First-principles data

Crystal	Case	Method	Remark	Result
Co(0001) (clean surface)	surface Co atom (bonded to 9 Co, and to Si and Cl of the adsorbate; 0.2 Å above the adsorbate-free surface's top heavy atom) beside reacted SiCl4 (split into Cl2Si (on Co) and 2 × Cl (on Co)), θ = 1.19 nm⁻²	RPBE ΔSCF on r²SCAN+rVV10 geometries	its lab check passed, but had no case like this; its calibration, in a metal, may not carry over; other products may be lower; about the mean of a spin-split line	Co 2p3/2 binding energy (referenced to the Fermi level, calibrated to one measured line) 778.12 eV
bare CoSi2(111), ending in a Si-Co-Si trilayer	surface Co atom (bonded to 7 Si, and to O of the adsorbate; 0.5 Å below the adsorbate-free surface's top heavy atom) beside intact adsorbed OH, coverage 0.91 per nm²	r²SCAN ΔSCF on r²SCAN+rVV10 geometries	its lab check passed, but had no case like this; its calibration, in a metal, may not carry over	Co 2p3/2 binding energy (referenced to the Fermi level, calibrated to one measured line) 778.20 eV
bare Mo(110)	Co atom (in C6H5CoO; bonded to 6 C, and to 2 Mo of the surface) of the adsorbed product of the step CoCp(CO)2 → Co(C5H5)(CO)* + CO*, coverage 0.89 per nm²	RPBE ΔSCF on r²SCAN+rVV10 geometries	its lab check passed, but had no case like this; its calibration, in a metal, may not carry over; the product may have lower forms; less sure for a transition metal in a compound	Co 2p3/2 binding energy (referenced to the Fermi level, calibrated to one measured line) 778.87 eV
Si(100)-(2×1), with one H on each dimer atom	Co atom (in C3CoNO4; bonded to 3 C and N) of reacted Co(CO)3(NO) (inserted into a surface Si-Si bond), coverage 0.85 per nm²	PBEsol ΔSCF on r²SCAN+rVV10 geometries	its lab check passed, but had no case like this; its calibration, in a metal, may not carry over; other products may be lower; less sure, as electrons probably drifted into a level that the hole pulls down; less sure for a transition metal in a compound	Co 2p3/2 binding energy (referenced to the vacuum level of the adsorbate-free surface, calibrated to one measured line) 785.13 eV